Calculated properties

formula, space group, case, theory, result
orthorhombic Ca8In2O11, No. 63, -, hybrid DFT (HSE06), computed least direct gap 4.20 eV
SrTa2O6, Pnma, O vacancy, "r2SCAN, against HSE06's band edges", "defect's deepest level, from the nearer band edge 0.74 eV"
(001)-oriented monoclinic SrRu3O6 surface, No. 12, -, DFT (r2SCAN), adsorption energy of whole H2 in r2SCAN -0.19 eV
tetragonal CdIn2GeN4, No. 82, -, DFT (r2SCAN), bulk modulus 151 GPa
trigonal Ni2AlSn2, No. 164, -, DFT (PBEsol), shear modulus 15 GPa; Young's modulus 43 GPa
Ge6Si6PS26, P1, -, r2SCANh, volume 23.2 Å³ per atom
monoclinic RbSc3Te5, No. 12, -, r2SCAN+rVV10, formation energy -1.47 eV per atom
high-temperature YBO3, No. 15, -, DFT (r2SCAN), density 4.09 g/cm³; energy above competing phases 29 meV/atom; cohesive energy 7.12 eV/atom